{"compound": "Ga₄Al₃N₄P₃", "space_group": "Cm", "method": "PET-MAD-S 1.6+D3(BJ) (machine-learned potential)", "bulk modulus B_0 [GPa]": 137}
{"compound": "PbZrSn₂O₈", "space_group": "Cmm2", "method": "SevenNet-0+D3(BJ) (machine-learned potential)", "bulk modulus B_0 [GPa]": 167}
{"compound": "GeSi₁₁", "space_group": "P-4m2", "method": "GGA-PBEsol", "bulk modulus B_0 [GPa]": 90}
{"compound": "In₅P₄As", "space_group": "R3m", "method": "GFN1-xTB (tight binding)", "bulk modulus B_0 [GPa]": 65}